Crystal, Case, Theory, Remark, Result
"methylated amorphous SiO2 (a model of SiOCH), with 2.8 Si-CH3 and 1.4 OH per nm²", "reaction O-H* + SiMe3(NMe2) → O-SiMe3* + HNMe2 (SiMe3(NMe2) = (dimethylamino)trimethylsilane), 1.45 nm² cell, gas at 10 Pa", transition-state theory on r²SCAN+rVV10, this method missed its lab check on sticking probabilities; one patch of a glass that a learned potential made; the slab may have a lower form, "log10 of the site-normalized net reaction rate in s⁻¹ at 150 °C, with competing channels neglected -0.4; log10 of the site-normalized net reaction rate in s⁻¹ at 250 °C, with competing channels neglected -0.7; log10 of the site-normalized net reaction rate in s⁻¹ at 350 °C, with competing channels neglected -1.0; log10 of the site-normalized net reaction rate in s⁻¹ at 450 °C, with competing channels neglected -1.1"
underdense amorphous InGaZnO4 of density 5.53 g/cm³, "O atom (bonded to 1 In and 3 Zn; 3.86 Å from the defect) at an O vacancy holding two H (charge 0; as two H on metals; the missing O was bonded to 2 In, 1 Ga and 1 Zn; nearest metals Ga at 1.7 Å, Zn at 2.1 Å, In at 2.5 Å, In at 2.8 Å and Ga at 2.9 Å)", DFT (r2SCAN), such values missed their lab check; a learned potential made the glass, ¹⁷O QCC (C_Q) 2.16 MHz; electric-field-gradient (EFG) asymmetry η 0.27